ordered Cd₀.₆Zn₀.₄Te₀.₂Se₀.₈ (space group Cm)
functional: WC
ΔE_mix vs. Cm Cd₃Zn₂Se₅ and Cm Cd₃Zn₂Te₅: 7.476 meV per atom